formula, space group, case, method, share of S p at the bottom of a free layer's empty states [%]
AsNb₂S₁₀, "P2₁2₁2, #18", orbitals: As Nb S, r2SCAN+D4, 55